Relaxed structures from a DFT study of one He atom on free-standing monolayer 1H-MoS2 with a vacancy of one Mo and all its six S neighbours

They can include metastable forms, forms that only their symmetry keeps from distorting, and reference structures, such as a clean host or a free molecule. Many lattices were held, and may come from another functional. Learned potentials proposed many of the starting structures, and made any amorphous part.

A sheet (1 He, 26 Mo and 48 S atoms, net moment 6 μB), relaxed in r2SCAN+rVV10:
75
Lattice="14.2902 8.2505 0 -14.2902 8.2505 0 0 0 17" pbc="T T F"
S -4.713 4.532 5.199
S -1.552 4.522 5.185
S 1.55 4.521 5.185
S 4.713 4.532 5.198
S -7.916 4.575 5.193
S 7.918 4.576 5.194
S -9.6 7.329 5.178
S -6.358 7.324 5.197
S -3.163 7.34 5.197
S 3.163 7.339 5.198
S 6.359 7.323 5.198
S 9.602 7.33 5.182
S 0 7.353 5.195
S -11.364 9.92 5.224
S 11.362 9.923 5.225
S -8.013 10.073 5.204
S -4.772 10.098 5.198
S 4.773 10.096 5.198
S 8.014 10.072 5.205
S -1.564 10.155 5.203
S 1.564 10.154 5.203
S -3.157 12.9 5.175
S 3.159 12.897 5.173
S 0 13.141 5.237
Mo -4.652 2.693 6.749
Mo 4.651 2.693 6.748
Mo -1.406 2.754 6.748
Mo 1.402 2.752 6.747
Mo -9.524 5.505 6.748
Mo -6.32 5.476 6.749
Mo -3.148 5.485 6.749
Mo 0 5.491 6.748
Mo 3.147 5.483 6.749
Mo 6.321 5.475 6.749
Mo -11.202 8.054 6.746
Mo 11.205 8.058 6.75
Mo -7.972 8.234 6.748
Mo 7.973 8.234 6.75
Mo -4.765 8.253 6.749
Mo -1.579 8.288 6.749
Mo 1.579 8.287 6.749
Mo 4.766 8.252 6.749
Mo -6.388 10.994 6.749
Mo -3.172 11.037 6.749
Mo 3.173 11.035 6.749
Mo 6.389 10.993 6.749
Mo 0 11.129 6.749
Mo -1.733 13.913 6.749
Mo 1.737 13.91 6.748
Mo 9.526 5.507 6.75
S -4.713 4.533 8.299
S -1.552 4.522 8.312
S 1.55 4.52 8.311
S 4.712 4.531 8.299
S -7.917 4.575 8.304
S 7.918 4.576 8.305
S -9.602 7.329 8.316
S -6.358 7.324 8.3
S -3.163 7.339 8.3
S 3.162 7.338 8.301
S 6.359 7.323 8.302
S 9.602 7.331 8.319
S -0.001 7.353 8.303
S -11.365 9.919 8.27
S 11.363 9.923 8.273
S -8.014 10.072 8.293
S -4.773 10.097 8.301
S 4.773 10.097 8.3
S 8.014 10.073 8.294
S -1.564 10.155 8.295
S 1.564 10.155 8.295
S -3.156 12.9 8.324
S 3.159 12.898 8.323
S 0.002 13.142 8.26
He -0.025 16.484 11.827

A sheet (1 He, 26 Mo and 48 S atoms, net moment 6 μB), relaxed in r2SCAN+rVV10:
75
Lattice="14.2902 8.2505 0 -14.2902 8.2505 0 0 0 17" pbc="T T F"
S -4.712 4.532 6.013
S -1.551 4.522 6.001
S 1.551 4.522 6.001
S 4.712 4.532 6.013
S -7.917 4.576 6.007
S 7.917 4.576 6.007
S -9.602 7.331 5.995
S -6.358 7.323 6.011
S -3.162 7.34 6.012
S 3.162 7.34 6.012
S 6.358 7.324 6.011
S 9.602 7.33 5.995
S 0 7.352 6.01
S -11.363 9.922 6.039
S 11.364 9.921 6.04
S -8.014 10.073 6.019
S -4.773 10.097 6.012
S 4.773 10.097 6.012
S 8.014 10.073 6.019
S -1.563 10.155 6.019
S 1.564 10.155 6.019
S -3.158 12.899 5.989
S 3.158 12.899 5.989
S 0 13.141 6.051
Mo -4.651 2.693 7.563
Mo 4.651 2.693 7.563
Mo -1.403 2.751 7.563
Mo 1.404 2.75 7.563
Mo -9.526 5.507 7.563
Mo -6.32 5.476 7.563
Mo -3.147 5.484 7.563
Mo 0 5.491 7.564
Mo 3.147 5.484 7.563
Mo 6.32 5.475 7.563
Mo 9.526 5.506 7.564
Mo -11.206 8.057 7.563
Mo 11.205 8.056 7.563
Mo -7.973 8.234 7.563
Mo 7.973 8.234 7.563
Mo -4.765 8.253 7.563
Mo -1.579 8.288 7.564
Mo 1.579 8.288 7.564
Mo 4.766 8.253 7.563
Mo -6.389 10.994 7.563
Mo -3.173 11.037 7.564
Mo 3.173 11.037 7.564
Mo 6.389 10.994 7.563
Mo 0 11.128 7.565
Mo -1.734 13.912 7.564
Mo 1.734 13.912 7.564
S -4.712 4.532 9.113
S -1.551 4.521 9.126
S 1.551 4.521 9.126
S 4.712 4.532 9.113
S -7.917 4.577 9.119
S 7.917 4.576 9.119
S -9.603 7.331 9.131
S -6.358 7.323 9.115
S -3.163 7.339 9.115
S 3.163 7.339 9.115
S 6.358 7.324 9.115
S 9.602 7.331 9.132
S 0 7.352 9.118
S -11.363 9.922 9.087
S 11.364 9.921 9.087
S -8.014 10.073 9.107
S -4.774 10.097 9.115
S 4.774 10.097 9.115
S 8.014 10.073 9.107
S -1.564 10.154 9.111
S 1.565 10.155 9.111
S -3.158 12.899 9.139
S 3.158 12.899 9.139
S 0 13.144 9.077
He -0.037 0.042 11.011

A sheet (1 He, 26 Mo and 48 S atoms, net moment 6 μB), relaxed in r2SCAN+rVV10:
75
Lattice="14.2902 8.2505 0 -14.2902 8.2505 0 0 0 17" pbc="T T F"
He 14.268 8.248 6.123
S -1.551 4.521 7.737
S 1.55 4.52 7.738
S -7.919 4.576 7.746
S 7.915 4.575 7.745
S -9.603 7.331 7.733
S -6.361 7.324 7.749
S -3.165 7.338 7.749
S 3.162 7.337 7.75
S 6.356 7.324 7.749
S 9.599 7.329 7.733
S -0.001 7.351 7.747
S -4.775 10.097 7.75
S -3.16 12.898 7.727
S 3.156 12.899 7.727
S -4.714 4.533 7.75
S 4.711 4.532 7.75
S -11.363 9.922 7.777
S 11.361 9.922 7.778
S -8.016 10.073 7.756
S 4.771 10.098 7.75
S 8.012 10.073 7.757
S -1.566 10.153 7.756
S 1.563 10.154 7.756
S -0.002 13.139 7.791
Mo -4.652 2.693 9.301
Mo 4.65 2.693 9.3
Mo -1.404 2.751 9.3
Mo 1.402 2.751 9.3
Mo -9.527 5.507 9.301
Mo -6.322 5.476 9.301
Mo -3.149 5.483 9.3
Mo -0.001 5.49 9.3
Mo 3.146 5.483 9.3
Mo 6.318 5.475 9.3
Mo 9.523 5.505 9.301
Mo -11.206 8.057 9.301
Mo 11.202 8.055 9.301
Mo -7.975 8.235 9.301
Mo 7.971 8.234 9.301
Mo -4.768 8.252 9.301
Mo -1.581 8.286 9.301
Mo 1.578 8.286 9.301
Mo 4.764 8.252 9.301
Mo -6.391 10.993 9.301
Mo -3.175 11.035 9.302
Mo 3.171 11.036 9.302
Mo 6.387 10.994 9.302
Mo -0.002 11.128 9.302
Mo -1.737 13.911 9.302
Mo 1.733 13.912 9.302
S 4.711 4.531 10.85
S -11.363 9.923 10.824
S 11.362 9.922 10.824
S -8.016 10.073 10.845
S 8.012 10.073 10.845
S -1.566 10.153 10.848
S 1.563 10.153 10.848
S -0.002 13.139 10.814
S -4.714 4.533 10.85
S -1.552 4.521 10.863
S 1.55 4.52 10.863
S -7.919 4.577 10.857
S 7.914 4.575 10.857
S -9.603 7.331 10.869
S -6.36 7.324 10.853
S -3.165 7.337 10.852
S 3.162 7.336 10.853
S 6.356 7.323 10.853
S 9.599 7.329 10.87
S -0.001 7.35 10.855
S -4.775 10.096 10.852
S 4.771 10.097 10.853
S -3.16 12.897 10.877
S 3.156 12.9 10.877
